Calculated properties

Calculations on a freestanding (101)-oriented HfO2 thin film 8 cation layers thick, cut from the ferroelectric orthorhombic Pca2_1 phase (polar axis c, bare) with PBEsol on r²SCAN+rVV10 geometries (remark: not checked against measurements) yield a bulk energy difference ΔE, parent phase minus monoclinic (P21/c) phase of 60.0 meV per cation.

Calculations on a free-standing (001) film of 6 cation layers cut from tetragonal (P42/nmc) ZrO2 (indexed on a 3.6 × 3.6 × 5.2 Å cell, with 1 H2O taken up on each face per 26 Å² cell) with HSE06 on r²SCAN+rVV10 geometries (remark: not checked against measurements) yield a bulk energy difference ΔE, parent phase minus monoclinic (P21/c) phase of 95.3 meV per cation.